DFT results

| crystal | system | theory | remark | result |
|---|---|---|---|---|
| amorphous Ta2O5 with 4.7 OH per nm² | bis(ethylcyclopentadienyl)ruthenium adsorbed on a full inhibitor layer of ethanol (bound by EtOH + OH* → C2H5O* + H2O; 4.7 per nm²), 1.27 nm² cell | transition-state theory on optB88-vdW//r2SCAN+rVV10 | not checked against measurements; one patch of a glass that a learned potential made; the slab has a lower form; with estimated vibrations | log10 of the rate constant of molecular desorption in s⁻¹ (150 °C) 9.4; log10 of the rate constant of molecular desorption in s⁻¹ (250 °C) 11.1; log10 of the rate constant of molecular desorption in s⁻¹ (350 °C) 12.3 |
| amorphous HfO2 with 6.7 OH per nm² | (cyclopentadienyl)tris(dimethylamido)hafnium adsorbed on a full inhibitor layer of acetic acid (bound by AcOH + OH* → C2H3O2* + H2O; 6.7 per nm²), less one molecule per cell,, 1.19 nm² cell | transition-state theory on rev-vdW-DF2//r2SCAN+rVV10 | not checked against measurements; a better pose may have been missed; one patch of a glass that a learned potential made; with estimated vibrations | log10 of the rate constant of molecular desorption in s⁻¹ (150 °C) 12.1 |
| amorphous Al₂O₃ with 7.2 OH/nm² | MoO2Cl2 adsorbed on a full inhibitor layer of hexafluoroacetylacetone (enol) (bound by Hhfac + OH* → C5HO2F6* + H2O; 2.7 per nm²), less one molecule per cell,, 1.11 nm² cell | transition-state theory on r2SCAN+rVV10 | not checked against measurements; one patch of a glass that a learned potential made; the slab has a lower form; with estimated vibrations | log10 of the rate constant of molecular desorption in s⁻¹ (250 °C) 11.9 |
| amorphous SiO₂ with 4.1 OH/nm² | (cyclopentadienyl)tris(dimethylamido)hafnium adsorbed on a full inhibitor layer of butylphosphonic acid (bound by BuPO3H2 + OH* → PC4H10O3* + H2O; 3.4 per nm²), 1.45 nm² cell | transition-state theory on ωB97M-V//r2SCAN+rVV10 | not checked against measurements; one patch of a glass that a learned potential made; the slab has a lower form; with estimated vibrations | log10 of the rate constant of molecular desorption in s⁻¹ (150 °C) 10.5; log10 of the rate constant of molecular desorption in s⁻¹ (250 °C) 12.2 |
| clean (0001) facet of Ru | (diisopropylamino)silane adsorbed on a full inhibitor layer of (dimethylamino)trimethylsilane (bound by SiMe3(NMe2) → SiC5H14N* + ½ H2; 1.9 per nm²), 1.57 nm² cell | transition-state theory on optB88-vdW//r2SCAN+rVV10 | not checked against measurements; with estimated vibrations | log10 of the rate constant of molecular desorption in s⁻¹ (150 °C) 10.8; log10 of the rate constant of molecular desorption in s⁻¹ (250 °C) 12.1; log10 of the rate constant of molecular desorption in s⁻¹ (350 °C) 13.0 |
| amorphous Si₃N₄ with surface densities of 4.3 NH₂ and 4.3 NH per nm² | (benzene)(1,3-cyclohexadiene)ruthenium adsorbed on a full inhibitor layer of acetylacetone (enol) (bound by Hacac + NH2* → C5H7O2* + NH3; 3.4 per nm²), 1.16 nm² cell | transition-state theory on r2SCAN+rVV10 | not checked against measurements; one patch of a glass that a learned potential made; the slab has a lower form; with estimated vibrations | log10 of the rate constant of molecular desorption in s⁻¹ (150 °C) 11.9 |
| TiN (100), bare | tricarbonyl(trimethylenemethane)ruthenium adsorbed on a full inhibitor layer of benzotriazole (bound by benzotriazole → C6H4N3* + ½ H2; 5.0 per nm²), 1.78 nm² cell | transition-state theory on optB88-vdW//r2SCAN+rVV10 | not checked against measurements; with estimated vibrations | log10 of the rate constant of molecular desorption in s⁻¹ (150 °C) 12.9 |
| bare Cu(111) | tetrakis(dimethylamido)hafnium adsorbed on a full inhibitor layer of trichloro(propyl)silane (bound by Si(nPr)Cl3 → SiC3H7Cl2* + Cl*; 2.0 per nm²), 1.48 nm² cell | transition-state theory on r2SCAN+rVV10 | not checked against measurements; with estimated vibrations | log10 of the rate constant of molecular desorption in s⁻¹ (150 °C) 11.6 |